DFT results

When trigonal InGeSe3 (space group No. 162) (elements: metals) is calculated with r2SCAN meta-GGA, the formation energy E_f of the most favorable swap defect between two different elements is 1.89 eV.

We ran r²SCAN+rVV10 on orthorhombic Cu2PSe3 (space group No. 44) and found that its bulk modulus B_0 is 69 GPa.

When hexagonal ScMn6GaGe5 (space group No. 187) is calculated with r2SCAN meta-GGA, the magnetic moment is 0.0 Bohr magnetons per atom.

We ran r2SCAN meta-GGA on triclinic AgZr15O32 (space group No. 1) and found that its modulus of rigidity (G) is 55 GPa and its Young's modulus is 148 GPa.

When rhombohedral Y2Co3Si(11-23) (space group No. 166) is calculated with r2SCAN meta-GGA, the work function φ is 3.3 eV.

When monoclinic Ba2UO2(PO4)2 (space group No. 12) is calculated with r2SCAN meta-GGA, the magnetic moment is 0.0 Bohr magnetons per atom.

We ran r²SCAN+U on AlVO4 (space group C2/m) and found that its modulus of rigidity (G) is 88 GPa and its Young's modulus is 226 GPa.

We ran RPBE on the (110) surface of Au2HfAl (space group Fm-3m) and found that its H adsorption energy (RPBE) is -0.19 eV, its O adsorption energy (RPBE) is -1.66 eV and its ΔE_H* − ΔE_O* (RPBE) is 1.47 eV.